Calculated properties

r2SCAN+rVV10 gives monoclinic Ca3MgN2 in C2/m an imaginary dielectric function ε2 (interband only) at 3 eV of 5.1 and an imaginary dielectric function ε2 (interband only) at 5 eV of 3.5.
DFT-r2SCAN gives orthorhombic CaO6Sc4 in Cmcm an imaginary dielectric function ε2 (interband only) at 0.5 eV of 14, an imaginary dielectric function ε2 (interband only) at 0.75 eV of 9.0, an imaginary dielectric function ε2 (interband only) at 1 eV of 9.2, an imaginary dielectric function ε2 (interband only) at 1.25 eV of 6.9, an imaginary dielectric function ε2 (interband only) at 1.5 eV of 5.1 and an imaginary dielectric function ε2 (interband only) at 2 eV of 1.4.
DFT-r2SCAN gives tetragonal CuLaNO in P4/nmm an imaginary dielectric function ε2 (interband only) at 3 eV of 7.3 and an imaginary dielectric function ε2 (interband only) at 5 eV of 3.8.
DFT-r2SCAN gives hexagonal RuTc3 in P6_3/mmc an imaginary dielectric function ε2 (interband only) at 3 eV of 35 and an imaginary dielectric function ε2 (interband only) at 5 eV of 12.
r2SCAN+rVV10 predicts that monoclinic AsSn2Te3Y6 in C2/m has an imaginary dielectric function ε2 (interband only) at 3 eV of 8.6 and an imaginary dielectric function ε2 (interband only) at 5 eV of 9.0.
DFT-r2SCAN predicts that SrCoAl6 in P4/mmm has an imaginary dielectric function ε2 (interband only) at 0.5 eV of 82, an imaginary dielectric function ε2 (interband only) at 0.75 eV of 46, an imaginary dielectric function ε2 (interband only) at 1 eV of 23, an imaginary dielectric function ε2 (interband only) at 1.25 eV of 15, an imaginary dielectric function ε2 (interband only) at 1.5 eV of 10 and an imaginary dielectric function ε2 (interband only) at 2 eV of 21.
DFT-r2SCAN predicts that tetragonal Ca2Cu6P5 in I4/mmm has an imaginary dielectric function ε2 (interband only) at 3 eV of 12 and an imaginary dielectric function ε2 (interband only) at 5 eV of 8.6.
DFT-r2SCAN predicts that orthorhombic Hf3Ni2Sc in Pmc2_1 has an imaginary dielectric function ε2 (interband only) at 3 eV of 16 and an imaginary dielectric function ε2 (interband only) at 5 eV of 9.2.
DFT-r2SCAN gives monoclinic Au7In2Si2Sr in C2/m an imaginary dielectric function ε2 (interband only) at 3 eV of 10 and an imaginary dielectric function ε2 (interband only) at 5 eV of 4.9.
DFT-r2SCAN gives Y2Zn6Ge3 in P-62m an imaginary dielectric function ε2 (interband only) at 3 eV of 23 and an imaginary dielectric function ε2 (interband only) at 5 eV of 8.2.
DFT-r2SCAN gives orthorhombic La2PdSi3 in Fmmm an imaginary dielectric function ε2 (interband only) at 3 eV of 14 and an imaginary dielectric function ε2 (interband only) at 5 eV of 9.1.
DFT-r2SCAN gives orthorhombic Mg14SnZn in Amm2 an imaginary dielectric function ε2 (interband only) at 0.5 eV of 184, an imaginary dielectric function ε2 (interband only) at 0.75 eV of 124, an imaginary dielectric function ε2 (interband only) at 1 eV of 75, an imaginary dielectric function ε2 (interband only) at 1.25 eV of 47, an imaginary dielectric function ε2 (interband only) at 1.5 eV of 28 and an imaginary dielectric function ε2 (interband only) at 2 eV of 13.
DFT-r2SCAN gives Sc3Ir2Cu in P4/mmm an imaginary dielectric function ε2 (interband only) at 0.5 eV of 35, an imaginary dielectric function ε2 (interband only) at 0.75 eV of 35, an imaginary dielectric function ε2 (interband only) at 1 eV of 47, an imaginary dielectric function ε2 (interband only) at 1.25 eV of 34, an imaginary dielectric function ε2 (interband only) at 1.5 eV of 25 and an imaginary dielectric function ε2 (interband only) at 2 eV of 12.
DFT-r2SCAN predicts that tetragonal Al3Au4Y2Zn in P-4m2 has an imaginary dielectric function ε2 (interband only) at 3 eV of 9.4 and an imaginary dielectric function ε2 (interband only) at 5 eV of 7.8.
DFT-r2SCAN predicts that tetragonal Ru2Si2Zn in P4/mbm has an imaginary dielectric function ε2 (interband only) at 0.5 eV of 35, an imaginary dielectric function ε2 (interband only) at 0.75 eV of 21, an imaginary dielectric function ε2 (interband only) at 1 eV of 12, an imaginary dielectric function ε2 (interband only) at 1.25 eV of 19, an imaginary dielectric function ε2 (interband only) at 1.5 eV of 17 and an imaginary dielectric function ε2 (interband only) at 2 eV of 9.8.
DFT-r2SCAN gives tetragonal Hg4Ra in I4/mmm an imaginary dielectric function ε2 (interband only) at 3 eV of 9.5 and an imaginary dielectric function ε2 (interband only) at 5 eV of 2.4.
DFT-r2SCAN predicts that Sc2ZrRu3 in P-3m1 has an imaginary dielectric function ε2 (interband only) at 0.5 eV of 24, an imaginary dielectric function ε2 (interband only) at 0.75 eV of 15, an imaginary dielectric function ε2 (interband only) at 1 eV of 5.3, an imaginary dielectric function ε2 (interband only) at 1.25 eV of 4.5, an imaginary dielectric function ε2 (interband only) at 1.5 eV of 9.9 and an imaginary dielectric function ε2 (interband only) at 2 eV of 17.
DFT-r2SCAN predicts that tetragonal CaMnNiP2 in I-4m2 has an imaginary dielectric function ε2 (interband only) at 3 eV of 10 and an imaginary dielectric function ε2 (interband only) at 5 eV of 8.0.
DFT-r2SCAN gives Ti4RuAg in P4/mmm an imaginary dielectric function ε2 (interband only) at 0.5 eV of 61, an imaginary dielectric function ε2 (interband only) at 0.75 eV of 43, an imaginary dielectric function ε2 (interband only) at 1 eV of 25, an imaginary dielectric function ε2 (interband only) at 1.25 eV of 33, an imaginary dielectric function ε2 (interband only) at 1.5 eV of 36 and an imaginary dielectric function ε2 (interband only) at 2 eV of 32.
r2SCAN+rVV10 predicts that monoclinic AsSbSn4Te2 in P2/m has an imaginary dielectric function ε2 (interband only) at 0.5 eV of 27, an imaginary dielectric function ε2 (interband only) at 0.75 eV of 6.5, an imaginary dielectric function ε2 (interband only) at 1 eV of 9.0, an imaginary dielectric function ε2 (interband only) at 1.25 eV of 41, an imaginary dielectric function ε2 (interband only) at 1.5 eV of 73 and an imaginary dielectric function ε2 (interband only) at 2 eV of 29.
DFT-r2SCAN predicts that tetragonal Au5Cu4Pd in P4/mmm has an imaginary dielectric function ε2 (interband only) at 3 eV of 7.6 and an imaginary dielectric function ε2 (interband only) at 5 eV of 4.8.
DFT-r2SCAN predicts that monoclinic BiNbSe in C2/m has an imaginary dielectric function ε2 (interband only) at 3 eV of 14 and an imaginary dielectric function ε2 (interband only) at 5 eV of 9.5.
DFT-r2SCAN predicts that tetragonal Ga4Rh2Ru in I4/mmm has an imaginary dielectric function ε2 (interband only) at 3 eV of 11 and an imaginary dielectric function ε2 (interband only) at 5 eV of 5.6.
DFT-r2SCAN gives tetragonal Ag4BaIn4 in P4_2/nmc an imaginary dielectric function ε2 (interband only) at 3 eV of 8.5 and an imaginary dielectric function ε2 (interband only) at 5 eV of 3.2.